compound; symmetry; case; method; remark; result
BaSrAu4Ag2Zn4; C2/m; under 6 GPa; vdW-DF-cx; -; electronic DOS in a window of about ±0.4 eV centered on the Fermi energy 0.346 states/eV per atom
Ca3S2Se; Immm; -; r²SCAN+D3(BJ); doubtful; electron effective mass m* 0.42 m_0
La4PdPtSi6; C2; -; r2SCAN; -; "electronic DOS in a window of about ±0.4 eV centered on the Fermi energy 0.435 states/eV per atom; maximum phonon frequency at Γ (simulation cell) 392.4 cm^-1; alloy formation enthalpy from the Imm2 parent compounds La2PdSi3 and La2PtSi3 -0.723 meV atom⁻¹"
BaPtGaSn2; Imm2; -; r2SCAN; -; electronic DOS in a window of about ±0.2 eV centered on the Fermi energy 0.359 states/eV per atom
In4GaAlP6; P3m1; -; r2SCAN; -; atomic volume 23.9 A^3/atom
MgCdS2; P4/mmm; on the lattice of MgCdSe2; HSE06; without LO-TO splitting; top zone-centre optical mode 218 cm^-1
MoSi2; P4/mmm; -; PBEsol; -; lowest optical phonon frequency at Γ (imaginary shown as negative) 202.6 cm^-1
Mg5SeTe4; I-4m2; (001) plane strained biaxially by -3%, remaining dimensions unchanged; PBEsol; -; "lowest optical phonon frequency at Γ (imaginary shown as negative) 31.17 cm^-1; average electronic part of the relative permittivity 5.516; directionally averaged long-wavelength refractive index 2.349; birefringence (ne − no) 0.008"